First-principles data

r2SCAN gives a Zn atom (bonded to 4 O and 1 H; to 4 O without the defect; 2.08 Å from the defect) at interstitial H (charge -1; as H on metal; nearest metals In at 1.8 Å, Zn at 2.1 Å, Ga at 2.7 Å, Zn at 3.1 Å and Ga at 3.5 Å) in amorphous In-Ga-Zn oxide (In:Ga:Zn = 3:2:1) (remark: such values missed their lab check; a learned potential made the glass; usually not the lowest form at this charge) an electric quadrupole interaction constant C_Q(⁶⁷Zn) of 23.5 MHz and a η (EFG) of 0.52. HSE06 on r2SCAN geometries gives a Zn atom (neighbours O at 1.96, 1.96, 2.02 and 2.04 Å; nearest metal Zn at 3.10 Å; 2.66 Å from the defect) at interstitial H (charge +1; as a hydroxyl; nearest metals Zn at 2.4 Å, Zn at 2.4 Å, Zn at 2.5 Å, Zn at 2.6 Å and Zn at 2.7 Å) in a-InZnO (In:Zn = 1:5) (remark: such values missed their lab check; a learned potential made the glass; includes a lasting rearrangement of the glass) an electric quadrupole interaction constant C_Q(⁶⁷Zn) of -15.0 MHz and a η (EFG) of 0.76. LAK on r2SCAN geometries predicts that a Zn atom (bonded to 4 O; 3.32 Å from the defect) (the higher in coupling of 2 such) at an O vacancy holding one H (charge -1; as H on metal; the missing O was bonded to 2 In and 1 Ga; nearest metals Ga at 1.6 Å, In at 1.7 Å, In at 2.4 Å, Zn at 3.3 Å and Zn at 3.7 Å) in amorphous indium gallium zinc oxide with an atomic ratio of In:Ga:Zn = 5:1:6 (remark: such values missed their lab check; a learned potential made the glass; it may ionize in a larger cell; metals trap two of the electrons, and in HSE06 such forms are almost never as stable as charge +1) has an electric quadrupole interaction constant C_Q(⁶⁷Zn) of 30.0 MHz. LAK on r2SCAN geometries gives a Zn atom (bonded to 4 O at 1.97 to 2.04 Å) in amorphous indium gallium zinc oxide with an atomic ratio of In:Ga:Zn = 1:3:2 (defect-free, quenched sample 6) (remark: such values missed their lab check; a learned potential made the glass) an electric quadrupole interaction constant C_Q(⁶⁷Zn) of 28.3 MHz. HSE06 on r2SCAN geometries gives a Zn atom (bonded to 4 O; 2.81 Å from the defect) at an O vacancy (charge +2; the missing O was bonded to 2 In and 2 Zn; nearest metals In at 2.1 Å, Zn at 2.4 Å, In at 2.6 Å, Zn at 2.8 Å and Zn at 2.8 Å) in amorphous In-Ga-Zn oxide (In:Ga:Zn = 5:1:3) (remark: such values missed their lab check; a learned potential made the glass; includes a lasting rearrangement of the glass) an electric quadrupole interaction constant C_Q(⁶⁷Zn) of 15.9 MHz. LAK on r2SCAN geometries predicts that a Zn atom (bonded to 4 O at 2.03 to 2.14 Å) in amorphous indium gallium zinc oxide with an atomic ratio of In:Ga:Zn = 2:1:3 (defect-free, quenched sample 4) (remark: such values missed their lab check; a learned potential made the glass) has an electric quadrupole interaction constant C_Q(⁶⁷Zn) of 23.1 MHz. r2SCAN with semicore states predicts that a Zn atom (bonded to 4 O at 1.93 to 2.09 Å) in a-GaZnO (Ga:Zn = 1:2) (defect-free, quenched sample 6) (remark: such values missed their lab check; a learned potential made the glass; the sign means little, as η is near 1) has an electric quadrupole interaction constant C_Q(⁶⁷Zn) of 16.1 MHz. LAK on r2SCAN geometries predicts that a Zn atom (bonded to 5 O; 3.94 Å from the defect) at an O vacancy with one H 3.7 Å away (charge -1; as H on metal; the missing O was bonded to 1 In, 1 Ga and 2 Zn; the metals nearest to the vacant site are Zn at 1.6 Å, In at 2.0 Å, In at 2.2 Å, Zn at 2.3 Å and Ga at 3.0 Å) in amorphous In-Ga-Zn oxide (In:Ga:Zn = 4:2:3) (remark: such values missed their lab check; a learned potential made the glass; it may ionize in a larger cell; metals trap two of the electrons, and in HSE06 such forms are almost never as stable as charge +1) has an electric quadrupole interaction constant C_Q(⁶⁷Zn) of 13.9 MHz. HSE06 on r2SCAN geometries predicts that a Zn atom (bonded to 5 O; to 4 O without the defect; 3.79 Å from the defect) at interstitial H (charge +1; as a hydroxyl; nearest metals Zn at 2.4 Å, In at 2.6 Å, In at 2.7 Å, In at 2.7 Å and Zn at 3.0 Å) in a-InZnO (In:Zn = 2:1) (remark: such values missed their lab check; a learned potential made the glass; includes a lasting rearrangement of the glass) has an electric quadrupole interaction constant C_Q(⁶⁷Zn) of 20.0 MHz. HSE06 on r2SCAN geometries gives a Zn atom (bonded to 4 O; 2.95 Å from the defect) at interstitial H (charge -1; as a hydroxyl; nearest metals In at 2.6 Å, In at 2.6 Å, In at 2.8 Å, In at 2.9 Å and Zn at 2.9 Å) in amorphous indium gallium zinc oxide with an atomic ratio of In:Ga:Zn = 10:1:1 (remark: such values missed their lab check; a learned potential made the glass; metals trap two of the electrons, and in HSE06 such forms are almost never as stable as charge +1; includes a lasting rearrangement of the glass) an electric quadrupole interaction constant C_Q(⁶⁷Zn) of 29.4 MHz. r2SCAN predicts that a Zn atom (bonded to 4 O; to 5 O without the defect; 3.64 Å from the defect) at interstitial H (charge -1; as H on metal; nearest metals Ga at 1.8 Å, In at 1.9 Å, Ga at 2.6 Å, In at 2.8 Å and Zn at 3.5 Å) in InGaZnO₄ (amorphous, quench rate = 3 K/ps) (remark: such values missed their lab check; a learned potential made the glass; usually not the lowest form at this charge; includes a lasting rearrangement of the glass) has an electric quadrupole interaction constant C_Q(⁶⁷Zn) of -28.3 MHz and a η (EFG) of 0.21. LAK on r2SCAN geometries predicts that a Zn atom (bonded to 4 O; 3.88 Å from the defect) at an O vacancy (charge 0; the missing O was bonded to 1 Ga and 2 Zn; nearest metals Zn at 1.6 Å, Zn at 1.6 Å, Ga at 2.4 Å, Zn at 2.7 Å and Zn at 2.8 Å) in a-GaZnO (Ga:Zn = 1:5) (remark: such values missed their lab check; a learned potential made the glass) has an electric quadrupole interaction constant C_Q(⁶⁷Zn) of -13.1 MHz. LAK on r2SCAN geometries gives a Zn atom (neighbours O at 1.95, 1.95 and 2.08 Å; H at 1.61 Å; nearest metal Zn at 2.72 Å; 1.61 Å from the defect) at interstitial H (charge -1; as H on metal; nearest metals Zn at 1.6 Å, Zn at 1.6 Å, In at 2.9 Å, In at 2.9 Å and In at 3.2 Å) in a-InZnO (In:Zn = 1:1) (remark: such values missed their lab check; a learned potential made the glass; usually not the lowest form at this charge; includes a lasting rearrangement of the glass; the sign means little, as η is near 1) an electric quadrupole interaction constant C_Q(⁶⁷Zn) of 22.4 MHz and a η (EFG) of 0.93. r2SCAN gives a Zn atom (bonded to 4 O; 2.30 Å from the defect) at two interstitial H from a split H2 (charge 0; as one H on metal and a hydroxyl; the metals nearest to either H are In at 1.8 Å, Zn at 2.3 Å, Zn at 2.4 Å, In at 2.8 Å and In at 2.8 Å) in a-InZnO (In:Zn = 5:1) (remark: such values missed their lab check; a learned potential made the glass) an electric quadrupole interaction constant C_Q(⁶⁷Zn) of 23.0 MHz and a η (EFG) of 0.42. LAK on r2SCAN geometries gives a Zn atom (bonded to 4 O; 3.11 Å from the defect) at interstitial H (charge -1; as a hydroxyl; nearest metals Zn at 2.5 Å, In at 2.7 Å, In at 2.8 Å, In at 3.0 Å and Zn at 3.1 Å) in amorphous In-Ga-Zn oxide (In:Ga:Zn = 2:1:2) (remark: such values missed their lab check; a learned potential made the glass; metals trap two of the electrons, and in HSE06 such forms are almost never as stable as charge +1; includes a lasting rearrangement of the glass) an electric quadrupole interaction constant C_Q(⁶⁷Zn) of -26.1 MHz. r2SCAN gives a Zn atom (bonded to 4 O; to 5 O without the defect; 3.87 Å from the defect) at interstitial H (charge -1; as a hydroxyl; nearest metals Ga at 2.4 Å, Ga at 2.6 Å, Ga at 2.6 Å, Zn at 2.7 Å and Zn at 2.8 Å) in amorphous indium gallium zinc oxide with an atomic ratio of In:Ga:Zn = 1:1:4 (remark: such values missed their lab check; a learned potential made the glass; it may ionize in a larger cell; metals trap two of the electrons, and in HSE06 such forms are almost never as stable as charge +1; includes a lasting rearrangement of the glass) an electric quadrupole interaction constant C_Q(⁶⁷Zn) of -14.4 MHz and a η (EFG) of 0.65. r2SCAN with semicore states predicts that a Zn atom (bonded to 4 O at 1.93 to 2.03 Å) in a-InZnO (In:Zn = 1:2) (defect-free, quenched sample 3) (remark: such values missed their lab check; a learned potential made the glass) has an electric quadrupole interaction constant C_Q(⁶⁷Zn) of 25.9 MHz. LAK on r2SCAN geometries predicts that a Zn atom (bonded to 5 O at 1.98 to 2.13 Å) in amorphous indium gallium zinc oxide with an atomic ratio of In:Ga:Zn = 3:1:1 (defect-free, quenched sample 8) (remark: such values missed their lab check; a learned potential made the glass) has an electric quadrupole interaction constant C_Q(⁶⁷Zn) of 6.9 MHz. HSE06 on r2SCAN geometries gives a Zn atom (bonded to 4 O; 3.81 Å from the defect) at an O vacancy (charge +2; the missing O was bonded to 1 Ga and 3 Zn; nearest metals Zn at 1.7 Å, Zn at 2.4 Å, Ga at 2.4 Å, Zn at 3.0 Å and Ga at 3.3 Å) in amorphous In-Ga-Zn oxide (In:Ga:Zn = 1:1:2) (remark: such values missed their lab check; a learned potential made the glass; includes a lasting rearrangement of the glass) an electric quadrupole interaction constant C_Q(⁶⁷Zn) of -14.1 MHz. HSE06 on r2SCAN geometries predicts that a Zn atom (bonded to 5 O and 1 H; to 5 O without the defect; 1.91 Å from the defect) at interstitial H (charge -1; as H on metal; nearest metals Ga at 1.7 Å, Zn at 1.9 Å, Ga at 2.5 Å, Ga at 2.6 Å and Ga at 3.2 Å) in amorphous indium gallium zinc oxide with an atomic ratio of In:Ga:Zn = 1:4:1 (remark: such values missed their lab check; a learned potential made the glass; usually not the lowest form at this charge) has an electric quadrupole interaction constant C_Q(⁶⁷Zn) of 9.4 MHz. r2SCAN gives a Zn atom (bonded to 3 O; to 4 O without the defect; 1.99 Å from the defect) at an O vacancy holding one H (charge -1; as H on metal; the missing O was bonded to 1 In, 1 Ga and 2 Zn; nearest metals Zn at 1.5 Å, Ga at 1.7 Å, Zn at 2.0 Å, In at 2.6 Å and Ga at 3.5 Å) in amorphous indium gallium zinc oxide with an atomic ratio of In:Ga:Zn = 1:3:6 (remark: such values missed their lab check; a learned potential made the glass; metals trap two of the electrons, and in HSE06 such forms are almost never as stable as charge +1) an electric quadrupole interaction constant C_Q(⁶⁷Zn) of 30.7 MHz and a η (EFG) of 0.27. r2SCAN with semicore states predicts that a Zn atom (bonded to 4 O at 1.93 to 2.03 Å) in amorphous Ga-Zn oxide (Ga:Zn = 5:1) (defect-free, quenched sample 7) (remark: such values missed their lab check; a learned potential made the glass) has an electric quadrupole interaction constant C_Q(⁶⁷Zn) of 13.2 MHz. HSE06 on r2SCAN geometries gives a Zn atom (bonded to 5 O; to 4 O without the defect; 2.58 Å from the defect) at an O vacancy (charge +2; the missing O was bonded to 2 In, 1 Ga and 1 Zn; nearest metals In at 2.1 Å, Ga at 2.2 Å, In at 2.3 Å, Zn at 2.6 Å and In at 3.2 Å) in amorphous In-Ga-Zn oxide (In:Ga:Zn = 2:3:1) (remark: such values missed their lab check; a learned potential made the glass) an electric quadrupole interaction constant C_Q(⁶⁷Zn) of 14.4 MHz. HSE06 on r2SCAN geometries gives a Zn atom (bonded to 4 O; 3.40 Å from the defect) at an O vacancy (charge 0; the missing O was bonded to 2 Ga and 1 Zn; nearest metals Zn at 1.4 Å, Ga at 1.7 Å, Ga at 3.0 Å, Ga at 3.1 Å and Ga at 3.4 Å) in a-GaZnO (Ga:Zn = 1:1) (remark: such values missed their lab check; a learned potential made the glass) an electric quadrupole interaction constant C_Q(⁶⁷Zn) of -20.5 MHz. HSE06 on r2SCAN geometries predicts that a Zn atom (bonded to 3 O; to 4 O without the defect; 1.91 Å from the defect) at an O vacancy (charge 0; the missing O was bonded to 1 In, 1 Ga and 1 Zn; nearest metals Ga at 1.7 Å, In at 1.8 Å, Zn at 1.9 Å, Ga at 3.7 Å and In at 4.0 Å) in amorphous In-Ga-Zn oxide (In:Ga:Zn = 1:2:1) (remark: such values missed their lab check; a learned potential made the glass) has an electric quadrupole interaction constant C_Q(⁶⁷Zn) of -38.0 MHz. HSE06 on r2SCAN geometries predicts that a Zn atom (bonded to 4 O; 1.88 Å from the defect) at an O vacancy (charge +2; the missing O was bonded to 2 Ga and 1 Zn; nearest metals Zn at 1.9 Å, Ga at 2.5 Å, Ga at 2.8 Å, Ga at 2.8 Å and Ga at 3.2 Å) in a-GaZnO (Ga:Zn = 2:1) (remark: such values missed their lab check; a learned potential made the glass) has an electric quadrupole interaction constant C_Q(⁶⁷Zn) of 8.5 MHz.